Formula	Symmetry	Case	Functional	Remark	Surface energy [J/m2]
Al3BC	P63/mmc	(10-11) slab	r2SCAN	-	1.95
strontium zinc oxide	Pnma	(011) slab	r2SCAN	-	1.21
Ba4Rh6O19	I23	(100) slab	r2SCAN	-	0.87
Y11AgNb3ReO28	P1	(01-1) surface	r2SCAN	-	0.83
Sr2Ca7N6	Cm	(20-1) slab	r2SCAN	-	0.64
Ba4Ce2BiNbO12	R-3	(10-17) slab	r2SCAN	-	0.69
half-Heusler TiIrAs	-	(111) slab	r2SCAN	may be polar	1.81
AcSi3	R-3m	(10-11) surface	r2SCAN	-	0.65
NbVCo2Si2	P-4m2	(001) surface, no spin	r2SCAN	may be polar	2.90
Ni2Mn2Th5N9	Immm	(001) surface	r2SCAN+rVV10	-	1.58
Ba7Nb2O12	R32	(11-20) slab	r2SCAN	-	0.73
TiTe3	P21/m	(100) surface	vdW-DF-cx	-	0.33